First-principles data

Calculations on tetragonal P2 Sc1 Zr1 (P4/mmm, #123) with MACE-MPA-0 (machine-learned potential) yield an energy relative to the R-3m ordering of 1.087 meV per atom. Calculations on orthorhombic Mo2 S8 Ta1 Zr1 (Pmm2, #25) (+2% biaxial strain in the (010) plane, other dimensions held) with HSE06 yield a calculated band gap E_g of 0.00 eV. With PBEsol, we obtain for trigonal As1 B2 P1 (P3m1, #156) (-1.2% biaxial strain in the (0001) plane) a calculated E_g (direct) of 2.447 eV. With PET-OMat-S (machine-learned potential), we obtain for CrTlF6 (R-3) (on the lattice of MoTlF6) an arithmetic mean of the Voigt and Reuss shear moduli of 3.74 GPa, an E_Hill of 9.02 GPa, an elastic stiffness coefficient c11 of 9.40 GPa, an elastic stiffness coefficient c12 of 1.39 GPa, an elastic stiffness coefficient c13 of 4.03 GPa and an elastic stiffness coefficient c33 of 8.36 GPa. Calculations on rhombohedral Bi1 Cd2 O6 Sb1 (R-3, #148) with MS2 (remark: doubtful: it includes the strain energy of another functional's geometry) yield a formation energy per atom of -1.36 eV per atom. With r2SCAN, we obtain for CuZn7 (R-3m) an electronic density of states near the Fermi level (within about 0.2 eV) of 0.292 states/eV per atom. With SOGGA, we obtain for Al4C2SSe (I-4) (remark: without LO-TO splitting) a highest-frequency Γ mode without LO–TO splitting of 764 cm-1. With r2SCAN, we obtain for tetragonal ordered SrZn2Sn0.25Ge0.25Si1.5 (I-42m, #121) (at 7.5 GPa) a lattice parameter a of 5.938 angstrom, a cell parameter along the c axis of 20.61 angstrom, a crystal density of 5.637 g/cm^3, an avg. NN distance r_NN of 2.581 angstrom, a minimum first-shell distance around Zn of 2.353 angstrom and a longest Zn–X distance (X = first-shell neighbor) of 2.624 angstrom.